DFT results

1. gas-phase insertion WH2Cp2 + SiF2 → WH(SiHF2)Cp2: ωB97X-D3(BJ) W···H distance for the cleaved bond in the product 3.41 Å, Mayer bond order (MBO) of the cleaved W–H bond in the product 0.00, W-Si distance in the product (new bond) 2.45 Å, W-Si Mayer BO (bond formed, product) 0.99, Si-H distance in the product (new bond) 1.49 Å, Si-H Mayer BO (bond formed, product) 0.92
2. transition state of the gas-phase silylation WH2Cp2 + SiHCl3 → WH(SiCl3)Cp2 + H2, singlet path: ωB97X-D3(BJ) breaking W–H bond length 2.38 Å, MBO(W–H) for the breaking bond 0.11, breaking H–Si bond length 2.61 Å, MBO(H–Si) for the breaking bond 0.04, forming W–Si bond length 2.46 Å, Mayer bond order of the forming W-Si bond 1.00